Calculated properties

- amorphous SiO₂ surface with OH at an areal density of 4.1 nm⁻², O atom (bonded to O and Si of the surface) of adsorbed atomic O, surface coverage 0.69 nm⁻²: r2SCAN ΔSCF on r2SCAN+rVV10 geometries (remark: its lab check passed, but had no case like this; one small patch, and a learned potential made the glass; the surface is metastable, as it has a lower form; a bond of the surface opens; less sure, as electrons probably drifted into a level that the hole pulls down) O 1s core-electron binding energy (CEBE) from the adsorbate-free substrate's vacuum level on a scale anchored to one measured line 539.34 eV, E_B(O 1s) − E_B(substrate O 1s) 1.14 eV, final-state component of the O 1s CLS (referenced to the substrate line) -0.50 eV